DFT results

| compound | symmetry | system | functional | volume per atom [Å^3/atom] |
|---|---|---|---|---|
| CuIn2GeO6 | P-6m2 | +1.5% biaxial strain in the (11-20) plane | LDA | 11.5 |